{"compound": "Al(100) + 18.9 O/nm² (adsorbed on the bare surface)", "system": "periodic surface cell, 1.27 nm² in area", "method": "r2SCAN+rVV10", "remark": "a rebuilt layer, which a real surface needn't reach; from a provisional projection", "arithmetic mean of the O-Al ICOHP over added O atoms bonded to 3 Al [eV]": -5.52, "average O–Al ICOBI of added O atoms coordinated to 3 Al": 0.52}